Calculated properties

According to DFT-r2SCAN, Y2LiSi2 (P4/mbm, no. 127) (on the lattice of Y2IrSi2) has a ρ(300 K) of 31.2 uOhm cm.
At the DFT-r2SCAN level, MoZnSb (I4mm, no. 107) shows a ρ(300 K) of 68.3 uOhm cm.
According to DFT-PBEsol, Y2PtN2 (I4/mmm) (remark: doubtful) has a ρ(300 K) of 34.5 uOhm cm.
According to DFT-r2SCAN, K2TiTaO6 (Fm-3m, no. 225) has a ρ(300 K) of 52.6 uOhm cm.
According to DFT-r2SCAN, PtAl3 (P-3m1, no. 164) has a ρ(300 K) of 10.1 uOhm cm.
At the DFT-r2SCAN level, Nb4Ru2Mo3 (P-3m1, no. 164) shows a ρ(300 K) of 27.6 uOhm cm.
At the DFT-r2SCAN level, V5W3 (Cmmm) shows a ρ(300 K) of 15.7 uOhm cm.
At the DFT-PBEsol level, ScHfRhZn (P4mm, no. 99) shows a ρ(300 K) of 48.7 uOhm cm.
According to DFT-r2SCAN, Ti3Ta3Al2C4 (P-3m1, no. 164) has a ρ(300 K) of 44.7 uOhm cm.
At the DFT-PBEsol level, MoNb5N6 (P-6m2, no. 187) shows a ρ(300 K) of 29.7 uOhm cm.
According to DFT-r2SCAN, V3Cu (Cmmm, no. 65) has a ρ(300 K) of 25.7 uOhm cm.
According to DFT-PBEsol, MgLaCd2 (R-3m, no. 166) (on the lattice of MgLaAg2) has a ρ(300 K) of 37.5 uOhm cm.
According to DFT-PBEsol, Mg3Ir2RhSi3 (P-62m, no. 189) has a ρ(300 K) of 34.1 uOhm cm.
At the DFT-r2SCAN level, Mg2Pd (I4/mmm, no. 139) shows a ρ(300 K) of 5.0 uOhm cm.
At the DFT-PBEsol level, ScHf2B6 (P6/mmm, no. 191) shows a ρ(300 K) of 5.7 uOhm cm.
At the DFT-PBEsol level, VMoSi (Ima2, no. 46) shows a ρ(300 K) of 46.4 uOhm cm.
At the DFT-r2SCAN level, TiCu4Al (Cmmm, no. 65) shows a ρ(300 K) of 17.9 uOhm cm.
According to DFT-PBEsol, Mo4Pt3Cu (Cmm2) (on the lattice of Mo4Pt3Ag) has a ρ(300 K) of 35.6 uOhm cm.
At the DFT-r2SCAN level, LiAu5Al (P4/mmm) shows a ρ(300 K) of 9.1 uOhm cm.
According to DFT-r2SCAN, Zr2CuSb3 (P-4m2) has a ρ(300 K) of 40.0 uOhm cm.
At the DFT-PBEsol level, CaYRh2 (P4/mmm, no. 123) shows a ρ(300 K) of 4.2 uOhm cm.
At the DFT-r2SCAN level, BaAg2Al (R-3m, no. 166) shows a ρ(300 K) of 19.5 uOhm cm.
At the DFT-PBEsol level, V3Mo (Cmcm, no. 63) shows a ρ(300 K) of 21.2 uOhm cm.
According to DFT-PBEsol, CuAsS (Pmn2_1, no. 31) (on the lattice of NiAsS) has a ρ(300 K) of 38.0 uOhm cm.